DFT results

MgCdS2 (P-4m2), P on S's site | the study of a defect (r2SCAN, against HSE06's band edges) | defect formation energy at mid-gap under the most favorable growth conditions: 1.68 eV